We ran DFT (r2SCAN) on MgIrGe (space group Pnma) and found that its enthalpy of formation is -0.53 eV atom⁻¹. When Zn2P2Se6 (space group R-3) is calculated with HSE06+D3, the calculated smallest direct band-gap energy Eg,dir is 2.63 eV, the crystal density is 5.13 g/cm³ and the energy relative to competing phases is -33 meV per atom. We ran phonons alone in PBEsol, at 300 K on B11 TiAu and found that its electron mean free path at 300 K is 9.2 nm. When monoclinic KClO3 (space group P21/m) is calculated with r²SCAN+rVV10, the crystal density is 2.50 g/cm³, the energy relative to competing phases is 87 meV per atom and the cohesive energy of the solid is 3.03 eV atom⁻¹. When KClO3 (P21/m) is measured, the density is 2320 kg/m³ (298 K).